Computed values

| Compound | System | Method | Remark | Result |
|---|---|---|---|---|
| gas-phase reaction Hf(OMe)3(OiPr) → Hf(OMe)3 + OiPr | - | a collision-limit estimate on PBE0-D3(BJ) | not checked against measurements | maximum possible log10 k∞ at 200 °C, k∞ in s⁻¹ -32.4; maximum possible log10 k∞ at 300 °C, k∞ in s⁻¹ -23.2; maximum possible log10 k∞ at 400 °C, k∞ in s⁻¹ -16.7 |
| gas-phase reaction Zr(SiMe3)(OMe)3 → Zr(OMe)3 + SiMe3 | - | a collision-limit estimate on ωB97M(2)//PBE0-D3(BJ) | not checked against measurements | maximum possible log10 k∞ at 400 °C, k∞ in s⁻¹ 0.2 |
| gas-phase reaction In(thd)3 → In(thd)2 + thd | thd: 2,2,6,6-tetramethyl-3,5-heptanedionato | a collision-limit estimate on PBE0-D3(BJ) | not checked against measurements | maximum possible log10 k∞ at 400 °C, k∞ in s⁻¹ -6.3 |
| gas-phase reaction [AlMe2(SMe)]2 → 2 AlMe2(SMe) | - | a collision-limit estimate on ωB97M-V//PBE0-D3(BJ) | not checked against measurements | maximum possible log10 k∞ at 200 °C, k∞ in s⁻¹ 1.5; maximum possible log10 k∞ at 300 °C, k∞ in s⁻¹ 4.8; maximum possible log10 k∞ at 400 °C, k∞ in s⁻¹ 7.0 |
| gas-phase reaction Ru(CO)4(PH3) → Ru(CO)4 + PH3 | - | a collision-limit estimate on r²SCAN-D4//PBE0-D3(BJ) | not checked against measurements | maximum possible log10 k∞ at 200 °C, k∞ in s⁻¹ 4.5; maximum possible log10 k∞ at 300 °C, k∞ in s⁻¹ 6.9; maximum possible log10 k∞ at 400 °C, k∞ in s⁻¹ 8.5 |
| gas-phase reaction Y(Me-amd)3 → Y(Me-amd)2 + Me-amd | Me-amd: N,N'-dimethylacetamidinato | a collision-limit estimate on PBE0-D3(BJ) | not checked against measurements | maximum possible log10 k∞ at 200 °C, k∞ in s⁻¹ -29.9; maximum possible log10 k∞ at 300 °C, k∞ in s⁻¹ -21.1; maximum possible log10 k∞ at 400 °C, k∞ in s⁻¹ -14.9 |
| gas-phase reaction [LiMe]2 → 2 LiMe | - | a collision-limit estimate on r²SCAN-D4//PBE0-D3(BJ) | not checked against measurements | maximum possible log10 k∞ at 200 °C, k∞ in s⁻¹ -4.6; maximum possible log10 k∞ at 300 °C, k∞ in s⁻¹ -1.1; maximum possible log10 k∞ at 400 °C, k∞ in s⁻¹ 1.4 |
| gas-phase reaction Ti(OMe)3(OSiMe3) → Ti(OMe)3 + OSiMe3 | - | a collision-limit estimate on r²SCAN-D4//PBE0-D3(BJ) | not checked against measurements | maximum possible log10 k∞ at 200 °C, k∞ in s⁻¹ -32.2; maximum possible log10 k∞ at 300 °C, k∞ in s⁻¹ -23.0; maximum possible log10 k∞ at 400 °C, k∞ in s⁻¹ -16.6 |
| gas-phase reaction Ru(CO)4(OH2) → Ru(CO)4 + H2O | - | a collision-limit estimate on r²SCAN-D4//PBE0-D3(BJ) | not checked against measurements | maximum possible log10 k∞ at 200 °C, k∞ in s⁻¹ 13.0 |
| gas-phase reaction Ge(C5Me5)2 → Ge(C5Me5) + C5Me5 | - | a collision-limit estimate on PBE0-D3(BJ) | not checked against measurements | maximum possible log10 k∞ at 200 °C, k∞ in s⁻¹ -6.7; maximum possible log10 k∞ at 300 °C, k∞ in s⁻¹ -2.0; maximum possible log10 k∞ at 400 °C, k∞ in s⁻¹ 1.3 |
| gas-phase reaction Al(Me-amd)3 → Al(Me-amd)2 + Me-amd | Me-amd: N,N'-dimethylacetamidinato | a collision-limit estimate on ωB97M(2)//PBE0-D3(BJ) | not checked against measurements | maximum possible log10 k∞ at 200 °C, k∞ in s⁻¹ -30.3; maximum possible log10 k∞ at 300 °C, k∞ in s⁻¹ -21.3; maximum possible log10 k∞ at 400 °C, k∞ in s⁻¹ -14.9 |
| gas-phase reaction [AlMeCl2]2 → 2 AlMeCl2 | - | a collision-limit estimate on ωB97M(2)//PBE0-D3(BJ) | not checked against measurements | maximum possible log10 k∞ at 200 °C, k∞ in s⁻¹ 5.8; maximum possible log10 k∞ at 300 °C, k∞ in s⁻¹ 8.1; maximum possible log10 k∞ at 400 °C, k∞ in s⁻¹ 9.8 |